When Cr3 Si1 Sr1 (P21/m, no. 11) is calculated with r²SCAN, the net magnetization is 0.00 μB/atom.
When F2 Se1 Zr1 (I-4m2, no. 119) is calculated with r2SCAN+rVV10, the net magnetization is 0.00 μB/atom.
When Fe2 Ta1 (Fd-3m, no. 227) is calculated with r²SCAN, the net magnetization is 1.39 μB/atom.
When diiridium trioxide (P21/c, no. 14) is calculated with r²SCAN, the net magnetization is 0.00 μB/atom.
When Cr1 Si3 Ta4 (I4/mcm, no. 140) is calculated with r²SCAN, the net magnetization is 0.00 μB/atom.
When Br2 Ca2 S1 (R-3m, no. 166) is calculated with r2SCAN+rVV10, the net magnetization is 0.00 μB/atom.
We ran r2SCAN+rVV10 on cubic strontium difluoride (Fm-3m, no. 225) and found that its net magnetization is 0.00 μB/atom.
When Al4 As2 Se3 (P42/mcm, no. 132) is calculated with r2SCAN+rVV10, the net magnetization is 0.00 μB/atom.
We ran r²SCAN on TaSiO4 (C2/m) and found that its net magnetization is 0.00 μB/atom.
When Be3 Fe1 (P3m1, no. 156) is calculated with r²SCAN, the net magnetization is 0.00 μB/atom.
We ran r²SCAN on W3Pb (P4/nmm) and found that its net magnetization is 0.00 μB/atom.
We ran r²SCAN on LiTi(CN2)2 (Pbcn) and found that its net magnetization is 0.12 μB/atom.